First-principles data

unsupported (101) nanosheet comprising 3 cationic layers of t-HfO2 (P42/nmc), indexed on a 3.6 × 3.6 × 5.2 Å cell, in-plane lattice relaxed, with areas as cut, bare by one-shot HSE06 on r²SCAN+rVV10 orbitals and geometries (remark: not checked against measurements) -> relative energy of the parent bulk polymorph, referenced to bulk monoclinic P21/c 155.5 meV per cation